DFT results

crystal & symmetry & lab value & theory & result \\
\hline
rhombohedral BiAlO₃ & - & density 8.201 g/cm³ (perovskite, from unit-cell volume) & r²SCAN & D_calc 8.49 g cm⁻³; energy relative to competing phases 52 meV atom⁻¹; cohesive energy (E_coh) 5.13 eV atom⁻¹ \\
Hf2V2C3 & C2/m & - & r²SCAN & D_calc 9.73 g cm⁻³; energy relative to competing phases 25 meV atom⁻¹; cohesive energy (E_coh) 7.26 eV atom⁻¹; DOS at the Fermi level 0.37 per eV per atom \\
Sc₈ZrN₆ & R3̄ & - & r²SCAN & D_calc 4.16 g cm⁻³; energy relative to competing phases 30 meV atom⁻¹; cohesive energy (E_coh) 6.18 eV atom⁻¹; DOS at the Fermi level 0.33 per eV per atom \\
Ti3Ta2C4 & C2/m & - & r²SCAN & D_calc 8.84 g cm⁻³; energy relative to competing phases 35 meV atom⁻¹; cohesive energy (E_coh) 7.60 eV atom⁻¹; DOS at the Fermi level 0.28 per eV per atom \\
La₂Pd₆Sb & R3̄m & - & r²SCAN & D_calc 9.49 g cm⁻³; energy relative to competing phases 29 meV atom⁻¹; cohesive energy (E_coh) 4.73 eV atom⁻¹; DOS at the Fermi level 0.59 per eV per atom \\
RuIr₃O₈ & Immm & - & r²SCAN & D_calc 10.55 g cm⁻³; energy relative to competing phases -1 meV atom⁻¹; cohesive energy (E_coh) 5.22 eV atom⁻¹; DOS at the Fermi level 0.42 per eV per atom \\
AuCu3-type ThIn₃ & - & density 9.25 g/cm³ (L12, 298 K, X-ray powder diffraction) & r²SCAN & D_calc 9.08 g cm⁻³; energy relative to competing phases -116 meV atom⁻¹; cohesive energy (E_coh) 3.74 eV atom⁻¹; DOS at the Fermi level 0.57 per eV per atom \\
Cs₂LiTaTe₄ & Fddd & - & r2SCAN+rVV10 & D_calc 4.92 g cm⁻³; energy relative to competing phases -2 meV atom⁻¹; cohesive energy (E_coh) 3.67 eV atom⁻¹ \\
PtTeICl & P2₁/m & - & rev-vdW-DF2 & D_calc 7.84 g cm⁻³; energy relative to competing phases -31 meV atom⁻¹ \\
zinc-blende GaAs & F-43m & density 5.32 g/cm³ (zincblende, 300 K), cohesive energy 154.7 kcal/mol & r2SCAN+rVV10 & D_calc 5.33 g cm⁻³; energy relative to competing phases -437 meV atom⁻¹; cohesive energy (E_coh) 3.48 eV atom⁻¹ \\
AgIn₂SbTe₂ & I4̄m2 & - & r²SCAN & D_calc 5.73 g cm⁻³; energy relative to competing phases 9 meV atom⁻¹; cohesive energy (E_coh) 2.78 eV atom⁻¹ \\
AgMg2GaSe4 & I-42m & - & r²SCAN & D_calc 4.40 g cm⁻³; energy relative to competing phases 6 meV atom⁻¹; cohesive energy (E_coh) 3.41 eV atom⁻¹ \\